formula  theory  remark  free energy of adsorption with harmonic vibrational contributions at 200 °C and 10 Pa [eV]  free energy of adsorption with harmonic vibrational contributions at 300 °C and 10 Pa [eV]  free energy of adsorption with harmonic vibrational contributions at 400 °C and 10 Pa [eV]
CH3CH2CH3 on Al/Cu-terminated η2-CuAl(001) (axis setting b < c < a)  rev-vdW-DF2  this method missed its lab check on binding energies  0.75  0.96  1.17